Simulation summary

- Ti$_{3}$WCo$_{2}$ (No. 123), neutral V$_{Co}$, 24-atom host supercell: HSE06 electronic density of states near the Fermi level (within about 0.4 eV) 0.580 states/eV per atom
- Sc$_{2}$Hf$_{2}$Ir$_{3}$ (No. 166), Ag$_{Ir}$ (11-fold site), site fraction 1/21: PET-OMAD-S (machine-learned potential) ΔE$_{sub}$ 2.27 eV
- CoCu3In6 (P3m1), (11-20) surface, 6.7 Å film: r²SCAN E$_{vac}$ − E$_{F}$ 4.41 eV
- La$_{18}$Ir$_{3}$CoNi$_{2}$ (No. 2): r²SCAN electronic density of states near the Fermi level (within about 0.4 eV) 1.177 states/eV per atom, ΔH$_{mix}$ relative to La$_{6}$IrCo (R-3) and La$_{6}$IrNi (R-3) -0.327 meV/atom
- Hf$_{5}$MoFe$_{4}$ (No. 123), (110) face, 6.6 Å thick film: r²SCAN E$_{vac}$ − E$_{F}$ 4.49 eV
- Mn$_{3}$Pt (No. 221), (311) face, 4.3 Å thick film: r²SCAN (remark: doubtful) surface energy per unit area 1.57 J/m^2
- Sb1 Si1 Te3 (R3̄, rhombohedral), atomically thin sheet, 1 ML: r2SCAN+rVV10 energy of cleavage 0.28 J/m^2
- EuSeO$_{3}$Cl (No. 62), neutral V$_{O}$ (2-fold site), 24-atom host supercell: r²SCAN electronic density of states near the Fermi level (within about 0.4 eV) 0.313 states/eV per atom, spin polarisation in the vicinity of the Fermi level 99.68 %, net magnetic moment of the simulation cell (spin only) 26 μB, maximum atom-resolved spin moment 6.293 μB
- YScNb2Ge2 (P4mm), neutral H interstitial, 24-atom cell, from the pure elements: PBEsol formation enthalpy -0.92 eV
- Zr$_{4}$CO (No. 10), neutral V$_{Zr}$ (next to 1 C and 2 O), 24-atom supercell, elemental reference states: PBEsol formation enthalpy 3.15 eV
- CaNiAl (No. 57), (010) face, 15.0 Å thick film: SevenNet-l3i5 (machine-learned potential) surface energy per unit area 1.18 J/m^2
- Ti$_{2}$MoCu (No. 123), (110) face, 8.9 Å thick film: r2SCAN+SOC (remark: doubtful: it includes the strain energy of another functional's geometry) surface energy per unit area 2.18 J/m^2